According to rev-vdW-DF2, the reaction Rh(acac)(cod)* → Rh(CH3C(O)CHC(CH2)O)(cod)* + H* on Rh(111) precovered with 10.2 H per nm² (1.57 nm² cell, acac: acetylacetonate, cod: 1,5-cyclooctadiene) (remark: this method missed its lab check on clean surfaces' barriers) has an energy barrier for the surface reaction from the adsorbed initial state of 0.59 eV and a transition-state energy relative to that on the clean surface, both referenced to the gas phase of 0.49 eV.

At the optB88-vdW//rev-vdW-DF2 level, the decomposition of surface-bound HCO to surface-bound CO and hydrogen adatom on Co(0001) (remark: the same calculation in rev-vdW-DF2 missed its lab check; the saddle is mainly another motion than the bond's breaking) shows an energy barrier for the surface reaction from the adsorbed initial state of 0.18 eV.

At the rev-vdW-DF2 level, the reaction SiCl2OH* → SiCl2* + OH* on Mo/Si-terminated tetragonal MoSi2(110) (remark: this method missed its lab check) shows an energy barrier for the surface reaction from the adsorbed initial state of 0.66 eV.

According to RPBE//rev-vdW-DF2, the reaction SiH2I* → SiH2* + I* on Si-terminated C54-TiSi2(111) has an energy barrier for the surface reaction from the adsorbed initial state of 0.05 eV.